Calculated properties

| crystal | symmetry | measured | theory | result |
|---|---|---|---|---|
| orthorhombic potassium lutetium tetrafluoride (KLuF4) | Pmn21, no. 31 | KLuF4 (phase not stated): density 5.2 g/cm³ | DFT-r2SCAN | density ρ 5.81 g/cm3; cohesive energy per atom 5.37 eV atom⁻¹ |
| rhombohedral Tl2Ca8O9 | R-3m, no. 166 | - | DFT-r2SCAN | density ρ 4.99 g/cm3; energy relative to competing phases 28 meV atom⁻¹; cohesive energy per atom 5.24 eV atom⁻¹ |
| tetragonal Zr4N3 | I4/mmm, no. 139 | - | DFT-r2SCAN | density ρ 6.97 g/cm3; cohesive energy per atom 6.98 eV atom⁻¹; DOS at the Fermi level 0.477 per eV per atom |
| tetragonal LuNi2Ge2 | I4/mmm, no. 139 | - | DFT-r2SCAN | density ρ 9.43 g/cm3; energy relative to competing phases -46 meV atom⁻¹; cohesive energy per atom 4.93 eV atom⁻¹; DOS at the Fermi level 0.59 per eV per atom |